First-principles data

When the product complex of the gas-phase ligand exchange WH(CH3)5 + BH3 → WH2(CH3)4 + BH2CH3 (singlet) is calculated with ωB97X-D3(BJ), the d(W–C) for the bond broken by the reaction is 3.77 Å, the bond order (Mayer) of the W–C bond broken on going from reactants to products is 0.00, the d(B–H) for the bond broken by the reaction is 1.29 Å, the bond order (Mayer) of the B–H bond broken on going from reactants to products is 0.54, the d(W–H) for the bond formed by the reaction is 1.89 Å and the MBO of the W–H bond that forms in the reaction is 0.40.